Calculated properties

V2FeCo2 [Cmc21] / DFT-r2SCAN / V/N: 11.8 A^3/atom